Computed values

- amorphous SiO2 surface model (OH coverage = 4.1 nm⁻²), band of the Si-O stretch of OH bonded to Si (the lower in wavenumber of 2 such; one mode per cell) at the reacting site after the step O-H* + SiMe2(NMe2)2 → O-SiMe(NMe2)2* + CH4, 1.5 nm² cell: rev-vdW-DF2 (remark: such values missed their lab check in r2SCAN+rVV10; one small patch, and a learned potential made the glass; the product may have lower forms) harmonic wavenumber 902 cm-1
- (0001) surface of β-Si3N4 bearing 6.0 NH2 and 6.0 NH per square nanometer, band of the antisymmetric Si-N stretch of NH2 bonded to two Si (one mode per cell) at the reacting site before the step N-MoF5* + N2H4 → N-MoF4(NHNH2)* + HF (earlier: MoF6 binds at N-H and loses F as HF; one surface proton had also moved), 1.5 nm² cell: DFT-PBEsol (remark: such values missed their lab check in r2SCAN+rVV10; less sure, as it couples to atoms that were held) harmonic wavenumber 729 cm-1